First-principles data

InWO4 (C2/m) | PET-OMat-S (machine-learned potential) (remark: doubtful: it relaxed to a cell whose proportions differ from the given one's by over 8%) | G_VRH 75.98 GPa | Young's modulus E in the Hill approximation 200.1 GPa | maximum phonon frequency at Γ (simulation cell) 770.6 cm^-1 | Poisson's ratio (Hill) 0.317 | longitudinal wave speed cL in a polycrystal 5.980 km/s | transverse elastic wave velocity in the polycrystal 3.099 km/s
OsB2 (P63/mmc) | PET-OMAD-S (machine-learned potential) | G_VRH 170.6 GPa | Young's modulus E in the Hill approximation 431.1 GPa | elastic stiffness coefficient c11 434.4 GPa | elastic stiffness coefficient c12 165.9 GPa | elastic stiffness coefficient c13 218.8 GPa | elastic stiffness coefficient c33 791.7 GPa; vs expt.: OsB2 (Pmmn): Young's modulus 410 GPa